Simulation summary

zinc beryllium selenide Zn3BeSe4 [I-42m, no. 121] by DFT-r2SCAN => elastic tensor component C11 99.7 GPa, elastic tensor component C12 53.6 GPa, elastic tensor component C13 53.7 GPa, elastic tensor component C33 98.5 GPa, elastic tensor component C44 46.9 GPa, elastic tensor component C66 47.1 GPa
barium nickel carbide BaNiC2 [Amm2, no. 38] by DFT-r2SCAN => elastic tensor component C11 157 GPa, elastic tensor component C12 44.9 GPa, elastic tensor component C13 53.6 GPa, elastic tensor component C22 214 GPa, elastic tensor component C23 61.0 GPa, elastic tensor component C33 174 GPa
ScTi2O5 [Cc] by r2SCAN+U and HSE06 => elastic tensor component C44 89.7 GPa, elastic tensor component C55 81.3 GPa, elastic tensor component C66 93.1 GPa, elastic tensor component C15 27.1 GPa, elastic tensor component C25 10.5 GPa, elastic tensor component C35 -11.1 GPa
ZnIn2GeO6 [R3] by DFT-r2SCAN => elastic tensor component C11 305 GPa, elastic tensor component C12 149 GPa, elastic tensor component C13 78.1 GPa, elastic tensor component C33 204 GPa, elastic tensor component C44 51.6 GPa, elastic tensor component C14 20.5 GPa